{"formula": "monoclinic ZrO2", "sg": "P21/c", "case": "Nb on Zr's site next to Sr on Zr's site, charge -2, spin 1/2, about C1 symmetry, nucleus: O with 1 Zr at 1.99 Å, 1 Nb at 2.01 Å and 1 Sr at 2.44 Å, 2.01 Å from the atom with the most spin", "xc": "HSE06 hybrid DFT", "principal ¹⁷O hyperfine value (smallest in size) [MHz]": -4.10, "principal ¹⁷O hyperfine value (middle in size) [MHz]": 7.75, "principal ¹⁷O hyperfine value (largest in size) [MHz]": 9.52, "core-polarization part of the isotropic ¹⁷O hyperfine coupling [MHz]": 1.23}